First-principles data

Calculations on Se (No. 12) with WC (remark: doubtful: it includes the strain energy of another functional's geometry) yield a ΔE relative to P3221 of 88.94 meV per atom.

With r²SCAN, we obtain for alpha-quartz SiO2 (P3121) a ΔE relative to P3221 of 0.00 meV per atom.